First-principles data

[RPBE on rescaled PBEsol geometries] W (space group Im-3m, no. 229), N atom adsorption on the (110) surface, non-reconstructed (5 4 -1) slab, steps ∥ [1-11], 11.6 Å terraces, 8.2 Å of step per N atom (remark: the same calculation in r2SCAN+rVV10 missed its lab check; the binding is too near zero to tell its sign): E_terrace − E_step (total energies at the most stable site of each kind, positive if the step is preferred) = -0.05 eV, change in step energy per unit length on moving N from the terrace to the step = 6 meV/Å, log₁₀(θ_step/θ_terrace) for the most favorable step and terrace sites in the dilute Boltzmann limit at 25 °C = -0.8, log₁₀(θ_step/θ_terrace) for the most favorable step and terrace sites in the dilute Boltzmann limit at 200 °C = -0.5, log₁₀(θ_step/θ_terrace) for the most favorable step and terrace sites in the dilute Boltzmann limit at 400 °C = -0.4
[HSE06 on r2SCAN geometries] amorphous 2:3:1 indium-gallium-zinc oxide, O atom (bonded to 1 In and 2 Ga at 1.83 to 2.04 Å), defect-free, melt-quenched sample 6 (remark: such values missed their lab check; a learned potential made the glass): NQCC C_Q for ¹⁷O = 4.81 MHz
[optB88-vdW//rev-vdW-DF2] CoCl2 adsorbed on Si-terminated CoSi2(111) precovered with 3.6 N(CH3)2 per nm², 1.12 nm² cell (remark: the same calculation in rev-vdW-DF2 missed its lab check on clean surfaces): ΔE_ads (negative for stable adsorption) = -3.31 eV, coverage-induced change in adsorption energy from the clean surface (positive if weaker) = 0.06 eV
[PBEsol on r2SCAN geometries] initially bare TiN(100), after adding 8.4 O per nm², one impact of a neutral 25 eV Ar atom, incident along the normal, aimed at a point 0.1 Å from the highest Ti atom, on a line that passes 0.10 Å from Ti at the top and 1.90 Å from O 0.2 Å above the top, slab at 0 K, at the moment of the greatest force on the projectile (remark: not checked against measurements; one trajectory, not a mean): system potential energy measured from that of the unperturbed target and the free projectile = 14.63 eV
[HSE06 at r2SCAN's lattice] 4H-SiC (space group P6_3mc, no. 186), Si(C)-F(C) associate, 4H, q = 0, C1 defect symmetry: F-Si bond distance at the defect site = 1.628 Å
[r2SCAN+rVV10] fluorinated m-HfO2(001) with 7.6 bridging F/nm², C atom (bonded to O and 2 C, and to O of the surface) of intact adsorbed hexafluoroacetylacetone (enol), coverage 0.95 × 10¹⁴ cm⁻² (remark: one of several forms of this termination; the surface is metastable, as it has a lower form; at best metastable, as a reacted form is lower): length of the C–O bond = 1.39 Å, C-C bond length (min) = 1.49 Å, C-C bond length (max) = 1.55 Å, carbon–oxygen bond distance to the surface = 1.45 Å, vertical position with respect to the top non-H surface atom prior to adsorption = 1.3 Å
[PBEsol on r2SCAN geometries] monolayer MoS2 decorated with O at 11.5 per nm², recoil ejection of SO2 from the surface, center-of-mass impulse on SO2 along the outward normal, with its S atom 3.55 Å below the highest atom and 2 S-O bonds to the substrate, cell area 1.40 nm², T = 0 K (remark: not checked against measurements): frozen-geometry removal energy E_rem of neutral SO2 = 4.78 eV
[transition-state theory on rev-vdW-DF2//r2SCAN+rVV10] adsorbate-free (1-102) surface of alpha-phase Al2O3, etch step CH3F(g) → CH3 (on 1 O) + F (on 1 Al) (CH3F breaking its C-F bond), A_cell = 1.22 nm² (remark: not checked against measurements): log10(r/s⁻¹) for barrier crossing per vacant site from the gas at 1 Torr and 250 °C = -6.1, log10(r/s⁻¹) for barrier crossing per vacant site from the gas at 1 Torr and 600 °C = -2.8, log10(k/s⁻¹) for barrier crossing from the adsorbed state at 25 °C = -13.0, log10(k/s⁻¹) for barrier crossing from the adsorbed state at 250 °C = -2.1, log10(k/s⁻¹) for barrier crossing from the adsorbed state at 600 °C = 3.7